Simulation summary

r2SCAN meta-GGA run on Al2ZrGe [P4/mmm] finished: total magnetic moment per atom = 0.0 μ_B/atom
r2SCAN+rVV10 run on La3AuO [Pm-3m] finished: total magnetic moment per atom = 0.0 μ_B/atom
r2SCAN meta-GGA run on Zr4ScN4 [I4/m] finished: total magnetic moment per atom = 0.0 μ_B/atom
r2SCANh run on CoMn15Ca8Sb16 [Cm] finished: total magnetic moment per atom = 0.2 μ_B/atom
r2SCAN+rVV10 run on Mg2NF [I41/amd] finished: total magnetic moment per atom = 0.0 μ_B/atom
r2SCAN+rVV10 run on PtSe4 [P2_1/c] finished: total magnetic moment per atom = 0.0 μ_B/atom
optB86b-vdW run on Bi4SrTe7 [P-3m1] finished: total magnetic moment per atom = 0.0 μ_B/atom
r2SCAN meta-GGA run on Ba8Ta7WO16N8 [P4mm] finished: total magnetic moment per atom = 0.0 μ_B/atom
r2SCAN meta-GGA run on Zn5Pd2 [C2/c] finished: total magnetic moment per atom = 0.0 μ_B/atom
r2SCAN meta-GGA run on Pt2HgS3 [P-3m1] finished: total magnetic moment per atom = 0.0 μ_B/atom
r2SCAN+rVV10 run on Sc6GeTe5 [C2/m] finished: total magnetic moment per atom = 0.0 μ_B/atom
r2SCAN+rVV10 run on IrSbTe [P2_13] finished: total magnetic moment per atom = 0.0 μ_B/atom
r2SCAN+rVV10 run on ZnNa6S4 [P6_3mc] finished: total magnetic moment per atom = 0.0 μ_B/atom
r2SCAN+rVV10 run on Li2ZnSnSe4 [Pc] finished: total magnetic moment per atom = 0.0 μ_B/atom
r2SCAN meta-GGA run on Hf5Te [C2/m] finished: total magnetic moment per atom = 0.0 μ_B/atom
r2SCAN meta-GGA run on KHf2As3O12 [R-3c] finished: total magnetic moment per atom = 0.0 μ_B/atom
r2SCAN meta-GGA run on ordered Ga0.875Al0.125Sb [F-43m] finished: total magnetic moment per atom = 0.0 μ_B/atom
r2SCAN meta-GGA run on Au4PdLi3 [P4/mmm] finished: total magnetic moment per atom = 0.0 μ_B/atom
HSEsol run on GaAg16Ca7Te16 [P-3m1] finished: total magnetic moment per atom = 0.0 μ_B/atom
r2SCAN meta-GGA run on SiB6 [R-3m] finished: total magnetic moment per atom = 0.1 μ_B/atom
r2SCAN meta-GGA run on LiCo2Ni5 [Fmm2] finished: total magnetic moment per atom = 0.9 μ_B/atom
r2SCAN meta-GGA run on In2GeSe4 [C2/m] finished: total magnetic moment per atom = 0.0 μ_B/atom
r2SCAN meta-GGA run on Fe3Ti2Ge [P6_3/mmc] finished: total magnetic moment per atom = 0.7 μ_B/atom
r2SCAN+rVV10 run on PbDy2Te [I4_1/amd] (remark: 4f moments left out) finished: total magnetic moment per atom = 0.0 μ_B/atom
r2SCAN meta-GGA run on diaspore (AlO(OH)) [Pnma] finished: total magnetic moment per atom = 0.0 μ_B/atom
r2SCAN meta-GGA run on Pt10Zr7 [Cmce] finished: total magnetic moment per atom = 0.0 μ_B/atom
r2SCAN meta-GGA run on HfGe [Pnma] finished: total magnetic moment per atom = 0.0 μ_B/atom
r2SCAN+U run on wolframite-type MoNiO4 [P2/c] finished: total magnetic moment per atom = 0.0 μ_B/atom
r2SCANh run on alpha-BiB3O6 [C2] finished: total magnetic moment per atom = 0.0 μ_B/atom
r2SCAN+rVV10 run on Ga3RuSm3 [C2/m] (remark: 4f moments left out; the magnetic order is undecided) finished: total magnetic moment per atom = 0.1 μ_B/atom
r2SCAN+rVV10 run on TaSnNa3Si3O12 [Cc] finished: total magnetic moment per atom = 0.0 μ_B/atom
r2SCAN+rVV10 run on SnK2Te3 [Cmce] finished: total magnetic moment per atom = 0.0 μ_B/atom